Calculated properties

Crystal, Symmetry, System, Theory, Remark, Result
polar orthorhombic (Pca21) ZrO2 with Ta on 6.25% of the cation sites and N on 3.12% of the anion sites, -, "stress-free, one quasi-random Zr30Ta2O62N2 cell", r2SCAN, not checked against measurements, bulk modulus (Voigt–Reuss–Hill average) 204 GPa; shear modulus (Voigt–Reuss–Hill average) 107 GPa
wet-etch reaction in which aqueous HF2⁻ cleaves the Si-N bond of SiH2(NH2)-NHSiH3 (a molecular model of polysilazane or H-rich nitride), -, "3 additional explicit water molecules, 1 M etchant, associative mechanism", ωB97M-V/C-PCM//B3LYP-D4, "this method missed its lab check; no saddle was found, so a constrained structure stands in for it", TS4 Gibbs energy ΔG referenced to the separate reactants at 25 °C (Si–N bond rupture) 6.1 kJ/mol
"Ir(111)-(2×2)-O (θ = 1/4, fcc sites)", -, "C atom (bonded to 2 O and C) of intact adsorbed acetic acid, adsorbed at a surface density of 0.98 × 10¹⁴ per cm²", r²SCAN ΔSCF on r²SCAN+rVV10 geometries, "at best metastable, as a reacted form is lower", "C 1s core-level binding energy (CLBE, Fermi-level reference, aligned to one measured peak) 287.73 eV"
(101) surface of α-cristobalite SiO2 with 4.9 OCH3 groups per nm², -, "band of the antisymmetric C-H stretch of CH3 bonded to O (16 modes per cell), cell covering 1.6 square nanometres", r²SCAN+rVV10, such values missed their lab check in r2SCAN+rVV10, harmonic vibrational frequency of the band's lowest mode 3071 cm^-1; ν̃_harm of the band's highest-wavenumber component 3107 cm^-1; harmonic vibrational frequency for an electric field normal to the surface 3098 cm^-1; ν̃_harm for in-plane polarised light 3083 cm^-1
CaAg2Ge2, I4/mmm, -, r²SCAN+SOC, not checked against measurements, "ħ²ω_p² (Drude, E ∥ a) 24.4 eV²; ħ²ω_p² (Drude, E ∥ c) 38.6 eV²"
NbC, Fm-3m, "hydrogen at an interstitial site (H(i)), energetically preferred site, H with 1 neighboring C", r2SCAN, "rough, from a coarse k-mesh", relaxation volume 4.0 Å^3
bare Ru(0001), -, "reaction Ru(dmpd)2 → C14H21Ru* + H* (by C-H scission; Ru(dmpd)2 = bis(2,4-dimethylpentadienyl)ruthenium) at a full inhibitor layer of aniline (bound by aniline → C6H6N* + ½ H2; 1.9 per nm²), less one molecule per cell,, 1.57 nm² cell", r²SCAN+rVV10, -, interatomic distance between the reacting carbon and hydrogen atoms at the transition state 1.40 Å; interatomic distance between the reacting hydrogen and ruthenium atoms at the transition state 1.81 Å; interatomic distance between the reacting carbon and ruthenium atoms at the transition state 2.14 Å
ZrSi2, Cmcm, "P on Si's site, the 4c Si site whose nearest neighbor is Si at 2.39 Å", r²SCAN + defect scattering theory, not checked against measurements, "average residual resistivity per at.% over crystal directions, dilute limit 3.56 μΩ cm per at.%; Δρ0,a/c in the dilute limit 3.06 μΩ cm per at.%; Δρ0,b/c in the dilute limit 5.49 μΩ cm per at.%; dilute-limit defect resistivity per at.% for current along c 2.13 μΩ cm per at.%"
gas-phase oxidative addition Ru(C2H5)Cp(CO) + SiH2Cl2 → Ru(SiH2Cl)(C2H5)CpCl(CO), -, -, r²SCAN-D4//ωB97X-D3(BJ), the same calculation in ωB97M-V missed its lab check on transition metals' reaction enthalpies; the bond is only partly broken in the product, molar reaction enthalpy ΔrH at T = 298 K -44.7 kJ/mol
amorphous Al2O3 surface bearing 7.2 OH groups per nm², -, "reaction Si(nPr)Cl3 → Si(nPr)Cl2* + Cl* (Si(nPr)Cl3 = trichloro(propyl)silane), A = 1.11 nm², P = 10 Pa", transition-state theory on rev-vdW-DF2//r²SCAN+rVV10, this method missed its lab check on sticking probabilities; includes a surface proton's move; one patch of a glass that a learned potential made; the slab has a lower form; with estimated vibrations, "log10 of the first-order rate constant for reaction of the adsorbed species, in s⁻¹, at 250 °C 5.5"
a-Ga-Zn-O (cation ratio Ga:Zn = 5:1), -, "Ga atom (bonded to 4 O; 3.27 Å from the defect) at an O vacancy holding two H (charge +2; as one H on metal and a hydroxyl; the missing O was bonded to 2 Ga and 2 Zn; nearest metals Ga at 1.8 Å, Zn at 2.2 Å, Ga at 2.3 Å, Zn at 2.5 Å and Ga at 3.2 Å)", r2SCAN, "not checked against measurements; a learned potential made the glass; without the cell's charged background, about 0.2 eV higher per unit of positive charge; with the core hole its sign may differ", "initial-state Ga 1s core-level shift (CLS) from the mean Ga binding energy in the defect-free film 0.58 eV; initial-state contribution to the Ga 1s binding energy shift, referenced to the same atom with no defect present 0.27 eV"
"disordered RuO2 layer on Ru(0001), with 3.8 OH per nm² (a model of ruthenium's native oxide)", -, "reaction O-H* + Hf(NMe2)4 → O-Hf(NMe2)3* + HNMe2 (Hf(NMe2)4 = tetrakis(dimethylamido)hafnium) at a full inhibitor layer of (dimethylamino)trimethylsilane (bound by SiMe3(NMe2) + H* → SiC3H9* + C2H7N; 2.5 per nm²), 1.57 nm² cell, gas at 10 Pa", transition-state theory on optB88-vdW//r²SCAN+rVV10, "not checked against measurements; a surface atom is drawn up, over an unknown barrier; its electronic state is in doubt; one patch of a glass that a learned potential made; the separated products may be too high; with estimated vibrations", "Arrhenius desorption energy E_des of the gaseous product, T = 250 °C 0.68 eV; log10(k_des/s⁻¹) of the gaseous product at 250 °C 12.1"
amorphous InGaZnO_x (In/Ga/Zn molar ratio 4/2/3), -, "O atom (bonded to 2 In and 1 Ga at 1.82 to 2.13 Å), quenched sample no. 1, free of defects", r²SCAN with semicore states, such values missed their lab check; a learned potential made the glass, C_Q(¹⁷O) 4.91 MHz
monoclinic ZrO2, P21/c, "Si on Zr's site, net spin 0 μB at charge 0 and 1 μB at charge -1, in a metastable form at charge 0", HISS, "from an extrapolated curve; such barriers missed their lab check, and real ones can be far lower", classical barrier for electron capture at charge state 0 (configuration-coordinate diagram) 0.28 eV; Marcus barrier for electron capture in charge state 0 0.14 eV
pristine wurtzite ZnO(10-10), -, "reaction Zn* + B(CH3)3(g) → [1 B in Zn's place, with 1 CH3 adsorbed]* + Zn(CH3)2(g) at a top Zn atom (originally bonded to 3 O), simulation cell with a 1.34 nm² cross-section parallel to the surface", ωB97M-V//r²SCAN+rVV10, not checked against measurements, ΔE of the conversion reaction -0.97 eV
charge-compensated La/Sc co-doped polar orthorhombic HfO2 (Pca2_1) with La on 3.12% and Sc on 3.12% of cation sites and vacancies on 1.56% of O sites, -, "zero stress, one Hf30LaScO63 special quasirandom structure (SQS)", r2SCAN, not checked against measurements, calculated VBM–CBM gap (counting any defect levels) 4.00 eV
the reaction Ir(CO)3* → Ir(CO)2* + CO* on Al/Ir-terminated IrAl(110), -, -, RPBE//rev-vdW-DF2, this method puts whole depositions too far uphill, ΔE_rxn (species adsorbed separately) -0.68 eV
Rh(CO) adsorbed on Rh(111) precovered with 7.9 O per nm², -, 1.01 nm² cell, optB88-vdW//rev-vdW-DF2, "the same calculation in rev-vdW-DF2 missed its lab check on clean surfaces; the layer rearranges into a higher form than its reference, and a lower one may exist; the search may have missed a lower arrangement of the layer", formation energy w.r.t. Rh(s) + CH4(g) + H2O(g) + H2(g) 2.91 eV; ΔE_ads relative to the clean surface (positive = weaker adsorption) 0.99 eV
gas-phase reaction Pt(Me-amd)2 + H2O → Pt(OH)(Me-amd) + HMe-amd, -, "Me-amd: N,N'-dimethylacetamidinato", r²SCAN-D4//PBE0-D3(BJ), not checked against measurements; the saddle lies below the separated products; the barrier from the reactants' complex may be much higher, "ΔH^‡ at 298 K for one step, referenced to isolated reactants 60.2 kJ/mol"
Al(C2H5)2(dmap) adsorbed on Al/Ni-terminated NiAl(110), -, dmap: 1-dimethylamino-2-propoxide, rev-vdW-DF2, -, "Al–O bond distance in the adsorbate 1.92 Å; C–O bond distance in the adsorbate 1.45 Å; r_max(C–N), adsorbate-internal bonds 1.50 Å"
neutral Ge atom interacting with a neutral Os atom in vacuum, -, "lowest state found, V(r)/(Z_1Z_2e²/4πε_0r)", scalar-relativistic r²SCAN, not checked against measurements, Coulomb screening factor for atoms 0.8 Å apart 0.0110; Coulomb screening factor for atoms 0.9 Å apart 0.00751
the gas-phase ion-pair formation e⁻ + Re(OMe) → Re⁺ + OCH3⁻ + e⁻, -, -, r²SCAN-D4//ωB97X-D3(BJ), not checked against measurements, 0 K thermochemical limit for the reaction 8.95 eV
amorphous In-Ga-Zn oxide (In:Ga:Zn = 1:3:6), -, "O atom (bonded to 1 In, 1 Ga and 1 Zn; 3.93 Å from the defect) at interstitial H (charge +1; as a hydroxyl; nearest metals Zn at 2.4 Å, Ga at 2.5 Å, Zn at 2.6 Å, Zn at 2.8 Å and Zn at 2.9 Å)", LAK on r²SCAN geometries, "such values missed their lab check; a learned potential made the glass; the sign means little, as η is near 1", C_Q(¹⁷O) 4.56 MHz
2H-WS2, -, calcium substituting for tungsten (Ca(W)), HSE06, -, luminescence band width at 300 K for capture of a hole by the defect with charge -2 0.18 eV
neutral Zn atom interacting with a neutral In atom in vacuum, -, "collision treated classically, repulsive wall only, lowest state found, as a function of relative translational energy", scalar-relativistic r²SCAN, not checked against measurements, diffusion cross section at 100 eV 4.43 Å²; diffusion cross section at 300 eV 2.84 Å²; diffusion cross section at 1000 eV 1.54 Å²; diffusion cross section at 3000 eV 0.816 Å²
the reaction Ti(CH3)Cl3(g) + 3 Al(CH3)3(g) → Al3Ti(s) + 7/2 C2H6(g) + 3 CH3Cl(g), -, -, CCSD(T) with measured sublimation enthalpies and rev-vdW-DF2's formation energy of the solid, -, reaction enthalpy at 298 K 0.75 eV
amorphous Ga2O3 (a-Ga2O3), -, "O atom (bonded to 3 Ga at 1.87 to 2.07 Å), quenched sample no. 4, free of defects", r²SCAN with semicore states, such values missed their lab check; a learned potential made the glass, C_Q(¹⁷O) 5.86 MHz
gas-phase oxidative addition RhCp + H2 → RhH2Cp, -, -, r²SCAN-D4//ωB97X-D3(BJ), the same calculation in ωB97M-V missed its lab check on transition metals' reaction enthalpies, molar reaction enthalpy ΔrH at T = 298 K -143.9 kJ/mol
organosilica glass (SiCOH) with Si:CH3 = 3:2 (model composition Si27C18O45H54), -, "reaction Si-CH3 + HBr → Si-Br + CH4 of one molecule with one Si-CH3 bond, at a typical Si–C linkage of 1.84 Å, target Si bonded to 3 O and 1 C, leaving C to 3 H and 1 Si, with Si–C–X angles of 110°, 112° and 112°", r²SCAN on r²SCAN+rVV10 geometries, the same calculation in r2SCAN+rVV10 missed its lab check on reaction energies; the glass is a bond-switching model, "ΔE_rxn (vs. free molecule + empty glass, by-product removed to the gas phase, negative = favourable) -0.97 eV"
polar o-HfO2 with 6.25% of the cations replaced by Al and 1.56% of the O sites left vacant as compensation, -, "(111)-oriented film, ε = 0% (biaxial), one Hf30Al2O63 special quasirandom structure, monodomain, x1 along the long cell axis, x3 along P referenced to fluorite", PBEsol, not checked against measurements, elastic stiffness coefficient c11 (Voigt notation) 328 GPa; elastic stiffness coefficient c22 (Voigt notation) 381 GPa; elastic stiffness coefficient c33 (Voigt notation) 388 GPa; elastic stiffness coefficient c23 (Voigt notation) 129 GPa; elastic stiffness coefficient c13 (Voigt notation) 100 GPa; elastic stiffness coefficient c12 (Voigt notation) 128 GPa
decomposition of surface-bound SiH3SiH2 to surface-bound SiH3 and SiH2 on silicon-terminated TaSi2(10-12), -, -, rev-vdW-DF2, not checked against measurements, ΔE_rxn (species adsorbed separately) -0.34 eV
"wurtzite Al0.75Sc0.25N with substitutional Zn on 18.8% of cations, charge-compensated by N vacancies on 6.25% of the N sublattice", -, "zero stress, one Al27Sc12Zn9N45 special quasirandom structure (SQS)", r²SCAN+rVV10, -, c-axis longitudinal acoustic velocity with piezoelectric stiffening 7.83 km/s